Calculated properties

bare Mo(110), reaction Hf(NMe2)4 → Hf(NMe2)3* + NMe2* (Hf(NMe2)4 = tetrakis(dimethylamido)hafnium) at a full inhibitor layer of (dimethylamino)trimethylsilane (bound by SiMe3(NMe2) → SiC5H14N* + ½ H2; 2.0 per nm²), 1.54 nm² cell by r2SCAN+rVV10 (remark: the inhibitors move aside, over an unknown barrier) => Bader net atomic charge of the reacting Mo at the saddle point 0.14 e, Bader net atomic charge of the reacting Hf at the saddle point 2.33 e, Bader net atomic charge of the reacting N at the saddle point -1.18 e